{"compound": "CsAg3Se2", "space_group": "C2/m", "system": "(001) surface, ending in Cs over Se, from the bulk band edges", "method": "r2SCAN+rVV10", "ionization potential [eV]": 2.50}
{"compound": "LuMoO4Br", "space_group": "P-1", "system": "(010) face, OBr termination above LuO, from the bulk band edges", "method": "HSE06", "ionization potential [eV]": 7.27}
{"compound": "Ag2MgSiSe3S", "space_group": "Cm", "system": "(001) face, a half layer of Ag termination above Se, from the bulk band edges", "method": "r2SCAN", "ionization potential [eV]": 5.10}
{"compound": "Ag2GeTe3", "space_group": "Cc", "system": "(11-1) face, a half layer of Ag termination above Te, from the bulk band edges", "method": "r2SCAN+rVV10", "ionization potential [eV]": 4.93}
{"compound": "cesium rubidium yttrium fluoride Cs2RbYF6", "space_group": "Fm-3m", "system": "(210) face, F termination above 2 Cs, from the bulk band edges", "method": "r2SCAN", "ionization potential [eV]": 7.50}
{"compound": "magnesium gallium sulfide Mg3Ga2S6", "space_group": "R3", "system": "(11-20) face, Ga2S3 termination above S, from the bulk band edges", "method": "r2SCAN", "ionization potential [eV]": 6.59}
{"compound": "silver platinum fluoride AgPtF5", "space_group": "C2/c", "system": "(010) face, 2 F termination above Ag, from the bulk band edges", "method": "HSE06", "ionization potential [eV]": 8.15}
{"compound": "Cu2CdGeSe3S", "space_group": "Cm", "system": "(001) face, a half layer of Cu termination above SeS, from the bulk band edges", "method": "HSE06", "ionization potential [eV]": 5.45}
{"compound": "KLaFe(CN)6", "space_group": "P-31c", "system": "(10-11) face, a half layer of FeN2 termination above K, from the bulk band edges", "method": "HSE06", "ionization potential [eV]": 6.61}
{"compound": "Mg(NO3)2", "space_group": "Pa-3", "system": "(110) surface, ending in half a plane of O over half a plane of O and NO, from the bulk band edges", "method": "HSE06", "ionization potential [eV]": 9.51}
{"compound": "ordered inverse spinel Zn2TiO4", "system": "(001) face, a half layer of Zn termination above O, from the bulk band edges", "method": "r2SCAN", "ionization potential [eV]": 6.43}
{"compound": "Ba2LaFe3O9", "space_group": "P-3m1", "system": "(10-11) surface, ending in half a plane of FeO2 over O, from the bulk band edges", "method": "r2SCAN", "ionization potential [eV]": 4.49}